Within PET-OMat-S (machine-learned potential), rhombohedral Ag6Au2TeSe3 (space group R3) is found to have a S-wave velocity of the polycrystalline material of 0.921 km s⁻¹ and an elastic Debye temperature θ_D of 108.4 K. Within r2SCAN+rVV10, W2Si (space group P-3m1) (on the lattice of W2Al) is found to have a D(E) averaged from about 0.2 eV below to about 0.2 eV above E_F of 0.618 states/eV per atom and a mean carrier speed at the Fermi energy of 6.432 10⁵ m/s.